Calculated properties

We ran optB88-vdW on Cs2AuSbCl6 (space group Fm-3m, no. 225) and found that its volume is 31 Å³/atom.
When wurtzite BN ((10-10) plane strained biaxially by -3.6%, remaining dimensions unchanged) is calculated with GW (G0W0 from PBE), the calculated band gap is 6.5 eV. Measurements on unstrained BN (hexagonal, P63/mmc) find a band gap of 6.4 eV (approximate).